DFT results

tetragonal Ga2 Pt9 Ti1 (P4/mmm) | r2SCAN | volume 15.0 Å^3/atom